DFT results

compound, space group, case, functional, remark, result
TaCu, #12, +1% biaxial strain in the (010) plane, PBE, -, average volume per atom 15.7 Å³/atom
In₄Al₂P₃Sb₃, #156, -, LDA, doubtful: it includes the strain energy of another functional's geometry, E_form -0.15 eV per atom
TaNbCo4, F-43m, +2% uniaxial strain along [001], PET-OMat-S (machine-learned potential), -, average volume per atom 12.7 Å³/atom
GaAlPSb, #156, -, PET-OMat-S (machine-learned potential), without LO-TO splitting, top zone-centre optical mode 407 1/cm
Bi₅SbSeTe₈, -, "free-standing 2D crystal, -0.75% uniaxial strain along a shortest lattice vector", PBE0@PBE, -, computed electronic band gap 1.78 eV
MgNi₃V₄O₁₂, #12, -, PBE+U, -, largest local spin magnetic moment μ_spin 1.760 Bohr magnetons
fluorite-type PtSn₂, -, -, SCAN, -, density of states N(E) averaged over approximately EF ± 0.2 eV 0.289 states/eV per atom; ⟨vF⟩ 9.276 10⁵ m/s
Ga₂NAs, #12, -, revPBE, -, average volume per atom 18.3 Å³/atom